Simulation summary

Task: estimate the EAM (force field) result for Ti₄CoCu₈Al₃ (P4/mmm) (remark: doubtful: it relaxed to a cell whose proportions differ from the given one's by over 8%; without LO-TO splitting).
Answer: highest-frequency Γ mode without LO–TO splitting 278 cm^-1

Task: estimate the PBEsol result for Al₃SbO₇ (R3m) (remark: without LO-TO splitting).
Answer: highest-frequency Γ mode without LO–TO splitting 918 cm^-1